First-principles data

r2SCAN run on Ge1 Mo1 Si1 (I4mm, #107) (remark: doubtful) finished: average DOS within approximately ±0.2 eV of the Fermi level = 0.083 states/eV per atom
LDA run on Ge2 Pb2 Sc1 Ta1 (C2, #5), biaxially strained by +1.5% in the (100) plane finished: average DOS within approximately ±0.2 eV of the Fermi level = 0.464 states/eV per atom
RPBE run on Fe3 Pd4 Pt1 (I4/mmm, #139) finished: average DOS within approximately ±0.2 eV of the Fermi level = 0.672 states/eV per atom, spin polarisation in the vicinity of the Fermi level = -61.08 %, highest spin magnetic moment among all atomic sites = 3.130 μ_B
r2SCAN run on Fe3 Ni3 Pt1 (R3m, #160) finished: average DOS within approximately ±0.2 eV of the Fermi level = 0.851 states/eV per atom, spin polarisation in the vicinity of the Fermi level = -67.48 %, highest spin magnetic moment among all atomic sites = 3.038 μ_B